[DFT (r2SCAN)] BaZn2(BO3)2 (P212121), (010) surface: specific surface energy = 0.68 J/m2